Within GGA-PBEsol, a 3-atom Zn cluster on bare Si(100), with buckled dimers (p(2×2)) (lowest form found, unreacted with the surface) (remark: the same calculation in r2SCAN+rVV10 missed its lab check; may include a change of the surface itself) is found to have a binding energy per atom against isolated adatoms (positive if bound) of 0.06 eV, an energy to detach one atom as an isolated adatom of 0.02 eV, an energy per atom relative to the bulk metal of 0.13 eV and a binding energy per atom against free atoms (positive if bound) of 1.45 eV. Os on the Hf site (Os_Hf) in monoclinic hafnia [No. 14] (charge -3, spin 1/2, about C1 symmetry, nucleus: O with 1 Os at 2.08 Å and 3 Hf at 2.10 to 2.22 Å, 2.08 Å from the atom with the most spin) was studied in HSE06 hybrid DFT (remark: this charge is never the stable one), where its isotropic ¹⁷O hyperfine coupling a equals 1.21 MHz, its axial ¹⁷O hyperfine coupling b (A∥ = a + 2b) equals -2.74 MHz, its quadrupole coupling eQVzz/h of ¹⁷O equals -2.99 MHz, its field-gradient asymmetry η equals 0.59, its net spin on the atom (in its Voronoi cell) equals 0.008 electrons and its net p spin on the atom (in its PAW sphere) equals 0.002 electrons. Within HSE06 hybrid DFT, S diffusing interstitially in rhombohedral LAO [No. 167] (path: the lowest for long-range travel along one line, charge +2) (remark: rough, as the host's stress is far from linear; a rival form or path lies close; an unconfirmed saddle; not checked against measurements) is found to have a migration volume (positive if pressure raises the barrier) of 4.0 Å³, a slope of the migration barrier with tensile biaxial strain in the (001) plane of -144 meV/%, a slope of the migration barrier with tensile strain under uniaxial stress along [100] (minimum over orientations) of -101 meV/% and a slope of the migration barrier with tensile strain under uniaxial stress along [100] (maximum over orientations) of 13 meV/%. Within r²SCAN+rVV10, the Ru adatom on pseudomorphic 2 ML Rh/Cu(111) (remark: a lower site may have been missed; the adatom is metastable, as it's lower once it enters or rearranges the surface; the adatom is partly embedded, or the surface buckles under it; probably depends on the cell's size; functionals disagree on its spin; the slab's magnetism may be an artefact; the added element's arrangement is assumed) is found to have a distance to the nearest Rh atom (at its lowest site) of 2.46 Å, a height above the clean surface's outermost atom (at its lowest site) of 1.04 Å, a Bader charge (at its lowest site) of 0.20 e and a magnitude of its Hirshfeld spin moment (at its lowest site) of 1.48 μB. Within r²SCAN+rVV10, the etch step *Al + *OH + HBr(g) → *Al-Br + H2O(g) (HBr turning OH into H2O) on hydroxylated α-Al2O3(0001) with 5.1 μ1-OH and 5.1 μ-OH per nm² (A_cell = 1.37 nm²) (remark: not checked against measurements) is found to have a reaction energy (from the separated reactants to the separated products, at the best site found) of -0.34 eV. Within r2SCAN meta-GGA, an O atom (bonded to 1 In, 1 Ga and 1 Zn; 2.75 Å from the defect) at an O vacancy with one H 2.5 Å away (charge -1; as H on metal; the missing O was bonded to 2 In, 1 Ga and 1 Zn; the metals nearest to the vacant site are In at 1.6 Å, Ga at 1.7 Å, Zn at 2.3 Å, In at 2.6 Å and In at 3.5 Å) in amorphous phase of In-Ga-Zn-O with 2:3:1 cation stoichiometry (remark: not checked against measurements; a learned potential made the glass; metals trap two of the electrons, and in HSE06 such forms are almost never as stable as charge +1; without the cell's charged background, about 0.2 eV higher per unit of positive charge; with the core hole its sign may differ) is found to have an initial-state O 1s binding-energy shift (relative to its element's mean in the defect-free film) of 0.04 eV and an initial-state O 1s binding-energy shift (relative to the same atom without the defect) of -0.12 eV. Within HSE06 hybrid DFT, S on the O site next to Zr on the Si site (S_O–Zr_Si) in alpha-quartz silicon dioxide [No. 154] (charge +1, spin 1/2, about C1 symmetry, nucleus: Zr with 5 O at 1.90 to 2.57 Å and 1 S at 2.75 Å, part of the defect, 2.75 Å from the atom with the most spin) (remark: the isotropic part lacks core polarization) is found to have an axial ⁹¹Zr hyperfine coupling b (A∥ = a + 2b) of 0.34 MHz. Within GGA-PBEsol, a lone B ad-atom on Rh(110) is found to have a distance to the nearest Rh atom (at the easiest hop's saddle) of 1.99 Å, a height above the clean surface's outermost atom (at the easiest hop's saddle) of 0.61 Å, a Bader charge (at the easiest hop's saddle) of 0.13 e and a magnitude of its Hirshfeld spin moment (at the easiest hop's saddle) of 0.00 μB.